Calculated properties

Calculations on the (11-20) surface of BaCaAs2 in P-6m2 (9.5 Å film) with TASK yield an ionization potential of 2.19 eV.
With rev-vdW-DF2, we obtain for AgCu$_{2}$ in P-3m1 a density of states within about 0.2 eV of the Fermi level of 0.292 states/eV per atom and a mean Fermi velocity of 11.23 10⁵ m/s.
Calculations on the $\mathrm{Mg_{Nb}}$ defect in A15 Nb$_{3}$Si in Pm-3n (1/24 substitution) with HISS yield a density of states within about 0.4 eV of the Fermi level of 0.640 states/eV per atom.
With PET-OMAD-S (machine-learned potential), we obtain for Al substituting for Si in Pd2Si in Fm-3m (1 in 8) a substitution energy of -0.14 eV.
Calculations on TaMnNi$_{3}$Rh$_{3}$ in Amm2 with MACE-MPA-0 (machine-learned potential) yield a volume of 13.4 Å³/atom.
With DFT (PBEsol), we obtain for a (010)-oriented film of ordered Hg$_{0.75}$Zn$_{0.25}$S (thickness: approx. 8 Å, indexing: ordered cell, substitution: Te for outermost S) a mean distance to the nearest neighbour of 2.438 Å, a height between the outermost atoms of 7.627 Å and a distance from a replaced site to the nearest atom of the rest of the film of 2.554 Å.
With r²SCAN+D3(BJ)-ATM, we obtain for the (10-10) facet of Mg$_{3}$Ir$_{2}$CuIn$_{3}$ in P-62m (6.6 Å thick layer) a density of states within about 0.2 eV of the Fermi level of 0.418 states/eV per atom.
Calculations on the (100) facet of Pt$_{2}$AuGa$_{2}$ in P4/mbm (3.7 Å thick layer) with DFT-LDA yield a density of states within about 0.2 eV of the Fermi level of 0.441 states/eV per atom.
Calculations on a neutral S vacancy (3-fold site) in a sheet of Sb2S3 (30-atom cell) with HSE06@PBE (remark: doubtful) yield an electron affinity of 3.95 eV.
With r2SCAN meta-GGA, we obtain for the (001) facet of Ba$_{2}$P in Fd-3m (6.6 Å thick layer) a mean distance to the nearest neighbour of 3.096 Å, a distance between the film's outermost nuclei of 3.396 Å and a shortest distance between two atoms of 3.084 Å.
Calculations on the (110) facet of HfTa$_{3}$WC$_{5}$ in I4mm (8.9 Å thick layer) with HSE06 hybrid DFT yield a work function of 3.52 eV.
Calculations on a sheet of Mo3Re2S7Te3 in Cm (1 layer) with r2SCAN meta-GGA (remark: doubtful) yield an electron affinity of 4.91 eV.
Calculations on the neutral $\mathrm{V_{Mg}}$ defect in MgScHfFe in P4mm (32 atoms per supercell, pure elements as reference) with DFT (PBEsol) yield a formation energy of 1.38 eV.
With r2SCAN meta-GGA, we obtain for the (11-20) facet of LaNiCu$_{2}$ in R3m (6.2 Å thick layer) a mean distance to the nearest neighbour of 2.440 Å, a distance between the film's outermost nuclei of 4.467 Å and a shortest distance between two atoms of 2.352 Å.
With DFT (PBEsol), we obtain for HfNbCoSi$_{2}$ in C2/m (remark: without LO-TO splitting) a highest zone-center phonon of 476 cm-1.
Calculations on Pt substituting for Pb in PbO2 in Pnma (1 in 8) with DFT (PBEsol) (remark: doubtful: the average over energy may be far from the value at the Fermi level itself, and can even change the other way) yield a density of states within about 0.4 eV of the Fermi level of 0.266 states/eV per atom.
Calculations on the $\mathrm{Bi_{Te}}$ defect (next to 1 Hg and 3 Zn) in HgZn$_{3}$SeTe$_{3}$ in P3m1 (1/12 substitution) with DFT (PBEsol) yield a calculated gap between filled and empty levels of 0.000 eV.
Calculations on the neutral $\mathrm{V_{S}}$ defect (next to 1 Ta and 2 Ti) in TiSnTaS$_{6}$ in Cm (cell size N$_{atoms}$ = 27) with v2-sregTM yield a density of states within about 0.4 eV of the Fermi level of 0.387 states/eV per atom.
With vdW-DF2, we obtain for the $\mathrm{Ta_{Pu}}$ defect in NaCl-type PuSe (1/16 substitution) a density of states within about 0.4 eV of the Fermi level of 2.586 states/eV per atom, a spin polarisation near the Fermi level of 87.22 %, a net spin moment of the cell of 84.77 μB and a largest spin moment on one atom of 5.476 μB.
Calculations on the neutral $\mathrm{V_{Co}}$ defect (site 3 of 3) in ordered Ta$_{0.5}$Nb$_{0.5}$Co$_{2}$ in P-6m2 (cell size N$_{atoms}$ = 36) with DFT (PBEsol) yield a density of states within about 0.4 eV of the Fermi level of 1.406 states/eV per atom, a spin polarisation near the Fermi level of -6.13 %, a net spin moment of the cell of 4.086 μB and a largest spin moment on one atom of 0.680 μB.
With r2SCAN meta-GGA, we obtain for a neutral H interstitial in Zr2TaMoC4 in P1 (32-atom cell) a largest shift of a host atom of 0.294 Å.
Calculations on LiTa$_{3}$O$_{8}$ in P2$_{1}$/c with DFT (PBEsol) yield a static dielectric constant of 28.6.
Calculations on a neutral Sr vacancy in Cs2SrCdCl6 in Fm-3m (40-atom cell) with r²SCAN0 yield a calculated widest gap near the Fermi level of 5.341 eV, a net spin moment of the cell of 2 μB and a largest spin moment on one atom of 0.193 μB.
Calculations on V5FeC2 in Pmn21 with r2SCAN meta-GGA yield a formation energy of -0.27 eV/atom.